Task: estimate the EAM (force field) result for orthorhombic Au3AgTa6 (Amm2, no. 38) (remark: doubtful: it relaxed to a cell whose proportions differ from the given one's by over 8%).
Answer: volume 18.2 Å³ per atom